Sr$_{2}$ZrRuO$_{6}$ (I4/m), +2.4% uniaxial strain along [100]
functional: DFT-PBEsol
c: 8.043 Å
volumetric mass density: 5.958 g/cm^3
average nearest-neighbour interatomic distance: 2.110 Å
minimum first-shell distance around Ru: 1.967 Å
longest Ru–X distance (X = first-shell neighbor): 1.983 Å
mean transverse strain ε$_{trans}$: -0.688 %

ordered In$_{0.6}$Ga$_{0.4}$As$_{0.4}$Sb$_{0.6}$ (Cm), +1.5% uniaxial strain along [100], other dimensions held
functional: SevenNet-l3i5 (machine-learned potential)
strain energy: 1.471 meV per atom
tension-positive uniaxial stress: 1.002 GPa

BaSrIrO$_{4}$ (I4mm)
functional: DFT-PBE
DOS within ~0.2 eV of E$_{F}$: 0.527 states/eV per atom

Cd3CoNiO6 (R-3c)
functional: PBE+U
lattice parameter along the a axis: 9.675 Å
c: 10.24 Å

YScGaN$_{3}$ (Imm2)
functional: DFT-PBEsol
reciprocal of the direction-averaged inverse hole effective mass: 0.564 m0

BiSbTe$_{2}$ (P3m1), -1.2% biaxial strain in the (0001) plane
functional: PBE+D3(BJ)
remark: without LO-TO splitting
ω$_{max}$(Γ): 163 cm⁻¹

rock-salt YBi (Fm-3m)
functional: r2SCAN+SOC
K$_{0}$: 59 GPa

BiVS4 (P2/m), +0.75% uniaxial strain along [010]
functional: PBE+D3(BJ)
longest Bi–X distance (X = first-shell neighbor): 2.723 Å
mean transverse strain ε$_{trans}$: -0.144 %

MgAg2SiS4 (I-4), +1.5% biaxial strain in the (001) plane
functional: SevenNet-0 (machine-learned potential)
strain energy: 1.403 meV per atom
mean in-plane normal stress in the tension-positive convention: 0.666 GPa

ordered Zr$_{0.5}$Ti$_{0.5}$S$_{2}$ (P$\bar{4}$m2)
functional: SevenNet-0 (machine-learned potential)
remark: doubtful
formation energy per atom: -1.2 eV atom⁻¹

CuAlAsCl (R3m), +2.4% biaxial strain in the (0001) plane, other dimensions held
functional: vdW-DF-cx
computed bandgap energy: 1.3 eV

ordered Ta$_{0.75}$Nb$_{0.25}$Ni$_{2}$ (P3m1), +4.5% shear strain between [0001] and [1-100]
functional: DFT-PBEsol
DOS within ~0.4 eV of E$_{F}$: 1.259 states/eV per atom
strain energy: 6.605 meV per atom
shear stress σ$_{s}$: 3.757 GPa